[r2SCAN+rVV10] Ta₃TiB₄ (space group Pmm2): net spin moment = 0.00 Bohr magnetons per atom
[r2SCAN+rVV10] Ba₄RbSb₃O (space group I4/mcm): net spin moment = 0.00 Bohr magnetons per atom
[r²SCAN] HgMg₃ (space group P6₃/mmc): net spin moment = 0.00 Bohr magnetons per atom
[r2SCAN+rVV10] RbCsSiTe₃ (space group C2/m): net spin moment = 0.00 Bohr magnetons per atom
[r²SCAN] Hg₂Li₂GeTe₅ (space group P1): net spin moment = 0.00 Bohr magnetons per atom
[r2SCAN+rVV10] rock-salt indium(III) antimonide: net spin moment = 0.00 Bohr magnetons per atom
[r²SCAN] Cu2As3P (space group R-3): net spin moment = 0.00 Bohr magnetons per atom
[HSE] scheelite-type lutetium arsenate: net spin moment = 0.00 Bohr magnetons per atom
[r2SCAN+rVV10] PdSrSb (space group P6₃/mmc): net spin moment = 0.00 Bohr magnetons per atom
[vdW-DF3-opt2] PbGe₄Se₅ (space group P3m1): net spin moment = 0.00 Bohr magnetons per atom
[r²SCAN] Sr2AgAuGe2 (space group P-6m2): net spin moment = 0.09 Bohr magnetons per atom
[r²SCAN] SnTiOF₄ (space group P4): net spin moment = 0.00 Bohr magnetons per atom
[r²SCAN] AgAl (space group P4/nmm): net spin moment = 0.00 Bohr magnetons per atom
[HSE] HfZnAs2 (space group P3m1): net spin moment = 0.00 Bohr magnetons per atom
[HSE] ThLi₂N₂ (space group P3̄m1): net spin moment = 0.00 Bohr magnetons per atom
[vdW-DF-cx] Tl₃BH₄Cl₂ (space group Amm2): net spin moment = 0.00 Bohr magnetons per atom